Simulation summary

Calculations on La2Zn3MnGe4 in P-4m2, no. 115 with PBEsol+DMFT yield a largest long-lived d-shell local moment in the paramagnetic state of 3.400 Bohr magnetons and a maximum instantaneous local moment of a d shell of 3.560 Bohr magnetons.
With HSE, we obtain for a (110) slab of Pt4Pd5Zn in Pmmm, no. 47 (slab thickness = 9.0 Å) (remark: doubtful: it includes the strain energy of another functional's geometry) a surface formation energy of 1.42 J/m^2.
With GGA-PBEsol, we obtain for substitutional phosphorus on the sulfur site (P_S) (5-fold site) in ordered Sn0.25Ge0.75S0.5Te0.5 in Pm, no. 6 (sublattice concentration 1/8) a ΔE_sub of 0.92 eV.
Calculations on substitutional phosphorus on the tellurium site (P_Te) (site 4 of 4) in ordered Hg0.125Zn0.875S0.5Te0.5 in P3m1, no. 156 (sublattice concentration 1/12) with GGA-PBEsol (remark: doubtful) yield a cell spin magnetic moment of 0.251 Bohr magnetons and a largest on-site spin moment of 0.036 Bohr magnetons.
Calculations on a (11-20) slab of PtPdAgB in R3m, no. 160 (slab thickness = 4.6 Å) with GGA-PBEsol yield an electronic DOS in a window of about ±0.2 eV centered on the Fermi energy of 0.405 states/eV per atom.
With r2SCAN+rVV10, we obtain for Cu2GeSSe2 in Cmc21 (remark: doubtful) a hole effective mass (harmonic mean over directions) of 0.988 mₑ.
With PET-MAD-S 1.6 (machine-learned potential), we obtain for a (001) slab of Ta3Ga2N in P4_132, no. 213 (slab thickness = 7.0 Å) a surface formation energy of 2.50 J/m^2.
Calculations on SrPo in Fm-3m, no. 225 with HSE yield a theoretical smallest valence-to-conduction band gap at the same k-point of 2.349 eV.
Calculations on substitutional phosphorus on the sulfur site (P_S) (next to 3 W) in a sheet of TaW2SnS8 (sublattice concentration 1/32) with HSE yield a ΔE_sub of 1.61 eV.
Calculations on the (010) surface of HfH2Se2 in C2/m (11.4 Å film) with HSE yield a theoretical smallest valence-to-conduction band gap at the same k-point of 1.867 eV.
Calculations on Cs2Ni3Te4 in Fmmm with TM yield an effective mass of electrons of 0.78 mₑ.
Calculations on La2Ta2O5Se2 in I4/mmm, no. 139 with SOGGA yield an electronic DOS in a window of about ±0.4 eV centered on the Fermi energy of 0.344 states/eV per atom.
With GGA-PBEsol, we obtain for a neutral Ni vacancy (12-fold site) in VNi5In in P4/mmm (28-atom cell, from the pure elements) a formation energy of 2.04 eV.
With vdW-DF2, we obtain for a (110) slab of AgBi3O4Br2 in Amm2, no. 38 (slab thickness = 5.9 Å) (remark: doubtful: it includes the strain energy of another functional's geometry) a surface formation energy of 0.59 J/m^2.
Calculations on a (100) slab of PdZrSb2 (around 8 Å in thickness, indices relative to the ordered structure's axes, outermost Sb exchanged for Sn) with mBEEF yield a WF of 4.36 eV.
With r²SCAN, we obtain for neutral hydrogen at an interstitial site (H_i) in Zr2N in P-3m1, no. 164 (supercell size: 27 atoms, chemical potential limit: N-rich) a formation energy of -1.24 eV.
Calculations on a (0001) slab of Ru4Co in R-3m, no. 166 (slab thickness = 10.6 Å) with r²SCAN yield a theoretical E_gap of 0.00 eV.
With OFR2, we obtain for BaLaNi2As2 in P-3m1, no. 164 an electronic DOS in a window of about ±0.4 eV centered on the Fermi energy of 0.666 states/eV per atom.
With GGA-PBEsol, we obtain for BaIn3Bi2 in C2/m, no. 12 a cell volume per atom of 31.3 Å^3/atom.
With GGA-PBEsol, we obtain for MnRh3Pt in P2_1/m, no. 11 (remark: not the ground state) a smallest interatomic separation of 2.579 Å.
Calculations on a (100) slab of Co3Cu4 in I4mm, no. 107 (slab thickness = 6.2 Å) with r2SCAN+rVV10 yield a magnetic moment per atom of 0.83 μB/atom.
Calculations on TaRhAl2 in P4/mmm, no. 123 with TPSS yield an electronic DOS in a window of about ±0.4 eV centered on the Fermi energy of 0.334 states/eV per atom.
Calculations on substitutional cadmium on the gold site (Cd_Au) in Y3Au2Al3 in P31m, no. 157 (sublattice concentration 1/6) with r²SCAN yield a cell parameter a of 7.146 Å, a c-axis length of 4.102 Å, an avg. dopant–NN distance (9 neighbors) of 3.004 Å and a lattice volume change on a per-atom basis of 1.122 %.
Calculations on a (001) slab of Au8ZnAl2 in P-1, no. 2 (slab thickness = 6.6 Å) with HSE (remark: doubtful: it includes the strain energy of another functional's geometry) yield a surface formation energy of 0.85 J/m^2.
Calculations on Si substituting for Ge in Mn2FeGeN in I4/mcm (1 in 8) with r²SCAN (remark: doubtful: it relaxed to a cell whose proportions differ from the given one's by over 8%) yield a ΔE_sub of 0.03 eV.
Calculations on a neutral Ta-on-Rh antisite (next to 12 Rh) in TaRh7 in Fm-3m (32-atom cell, Rh-rich) with MS-PBEl (remark: doubtful: it includes the strain energy of another functional's geometry) yield a formation energy of -0.06 eV.
With HSE, we obtain for a (010) slab of Au2Ag6Sb in Immm, no. 71 (slab thickness = 4.3 Å) (remark: doubtful: it includes the strain energy of another functional's geometry) a surface formation energy of 0.84 J/m^2.
With r2SCAN+rVV10, we obtain for neutral polonium on the cadmium site (Po_Cd) in CdPo in F-43m, no. 216 (supercell size: 32 atoms, chemical potential limit: Cd-rich) a formation energy of 3.44 eV.
With BLYP, we obtain for Tl substituting for In in ZnIn2 in Fm-3m (1 in 16) (remark: doubtful) an electronic DOS in a window of about ±0.4 eV centered on the Fermi energy of 0.333 states/eV per atom.
Calculations on a (001) slab of pseudobrookite-type Sc2TiO5 (slab thickness = 5.0 Å) with r²SCAN yield a surface formation energy of 1.55 J/m^2.
With LDA, we obtain for a (11-20) slab of TiPdGe in P6_3mc, no. 186 (slab thickness = 4.2 Å) a WF of 4.77 eV.
With r²SCAN, we obtain for the (001) surface of IrGe4 in Ccce (11.4 Å film) a WF of 4.50 eV.